Calculated properties

When the reaction O(surface) + 2 HF(g) → 2 F(surface) + H2O(g) on rearranged form of amorphous HfO2 with F, after replacing 5.0 O per nm² by 2 F each (1.20 nm² cell) is calculated with RPA@PBEsol//r2SCAN+rVV10 (remark: not checked against measurements; a rebuilt layer, which a real surface needn't reach; one patch of a glass that a learned potential made), the mean energy change of the reaction on going from zero to this coverage is -1.28 eV.

When the reaction O-H* + MoOCl4 → O-MoOCl3* + HCl on a-SiO₂ slab with 4.1 surface OH per nm² (1.45 nm² periodic slab, gas held at 10 Pa) is calculated with transition-state theory on rev-vdW-DF2//r2SCAN+rVV10 (remark: this method missed its lab check on sticking probabilities; one patch of a glass that a learned potential made; the slab has a lower form), the log10 of the net rate per site in s⁻¹ at 150 °C, ignoring competing reactions is 2.4, the log10 of the net rate per site in s⁻¹ at 250 °C, ignoring competing reactions is 1.9, the log10 of the net rate per site in s⁻¹ at 350 °C, ignoring competing reactions is 1.4 and the log10 of the net rate per site in s⁻¹ at 450 °C, ignoring competing reactions is 1.1.

We ran r2SCAN with a full core hole on an O atom (neighbours Ga at 1.81 Å (which has 4 O), Zn at 1.86 Å (3 O), Zn at 2.03 Å (4 O); 3.14 Å from the defect) at an O vacancy (charge 0; the missing O was bonded to 1 In, 1 Ga and 1 Zn; nearest metals In at 1.6 Å, Ga at 1.7 Å, Zn at 2.2 Å, Zn at 3.0 Å and Ga at 3.6 Å) in InGaZnO₄ (amorphous) (remark: such values missed their lab check; a learned potential made the glass) and found that its ΔE_onset (O K-edge XAS, relative to the same atom without the defect) is -0.37 eV and its O K-edge XAS centroid shift vs. the same atom in the defect-free structure is 0.12 eV.

When the recoil ejection of O from the surface of bare α-Al2O3(0001) (O atom 0.14 Å below the topmost atom, with 3 O-Al bonds to the surface, 14.14 eV recoil along the outward surface normal, 1.37 nm² cell, 0 K, single trajectory) is calculated with r2SCAN molecular dynamics, the height gained by the oxygen atom after 4.19 fs is 0.54 Å, the height gained by the oxygen atom after 8.7 fs is 1.07 Å, the height gained by the oxygen atom after 12.9 fs is 1.52 Å, the height gained by the oxygen atom after 18.65 fs is 2.04 Å, the height gained by the oxygen atom after 25.05 fs is 2.56 Å and the height gained by the oxygen atom after 32 fs is 3.06 Å.

When the reaction MoOCl3* + Al* → MoOCl2* + AlCl* on Mo(110) is calculated with harmonic transition-state theory on rev-vdW-DF2 (remark: this method missed its lab check on barriers; the saddle is mainly another motion than the bond's breaking; further bonds break past the saddle), the 200 °C forward rate constant per site at unit coverages, log10(k/s⁻¹) is 7.9, the 300 °C forward rate constant per site at unit coverages, log10(k/s⁻¹) is 8.8, the 400 °C forward rate constant per site at unit coverages, log10(k/s⁻¹) is 9.4 and the log10(k_rev/s⁻¹) at 300 °C, per site at unit coverages is 7.8.

When the reaction [C2H3O2]* + Ru(dmbd)(CO)3 → [C2H3O2]Ru(dmbd)(CO)2* + CO (Ru(dmbd)(CO)3 = tricarbonyl(2,3-dimethylbutadiene)ruthenium) at a full inhibitor layer of acetic acid (bound by AcOH → C2H3O2* + ½ H2; 7.6 per nm²) on clean ruthenium (0001) surface (slab cell with a surface area of 1.57 nm²) is calculated with r2SCAN+rVV10 (remark: an unconfirmed saddle), the length of the reacting Ru–O bond in the transition-state structure is 2.59 Å and the length of the reacting Ru–C bond in the transition-state structure is 2.68 Å.